rhombohedral rhodium trifluoride (RhF₃) [R3̄c], (112̄0)-oriented surface, 12.2 Å film by GGA-PBEsol => EA 6.86 eV
monoclinic As₃Ga₂In₂P [Cm], (010)-oriented surface, 6.2 Å film by PW91 => EA 4.62 eV
monoclinic SeTe₁₁ [C2], (001)-oriented surface, 5.9 Å film by GGA-PBEsol => EA 4.92 eV
WMoTe3Se, sheet by HSE06@PBE (remark: doubtful) => EA 3.37 eV
trigonal Pb₂SSe₂Sn [P3m1], (112̄0)-oriented surface, 8.6 Å film by PW91 => EA 3.53 eV
wurtzite cadmium sulfide [P6₃mc], (112̄0)-oriented surface, 8.4 Å film by GGA-PBEsol => EA 4.37 eV [lab value: CdS (P63mc): electron affinity = 4.5 eV (n-type)]
trigonal STeZn₂ [P3m1], (112̄0)-oriented surface, 6.1 Å film by HSE => EA 3.12 eV
B2AsSb [R3m], (11-20) surface, 7.2 Å film by revTPSS => EA 4.61 eV
monoclinic MoO₆W [Pm], two-dimensional (2D) nanosheet, 2 layers by GGA-PBE (remark: doubtful) => EA 7.10 eV
Bi2Sb2STeSe4 [Pm], sheet, 1 layer by DFT-LDA (remark: doubtful) => EA 5.05 eV
InAl3As4 [Cm], (010) surface, 4.1 Å film by HSE06@PBE => EA 3.45 eV
rhombohedral AlMgO₄Sc [R3m], (112̄0)-oriented surface, 8.2 Å film by PBE+D2 => EA 2.05 eV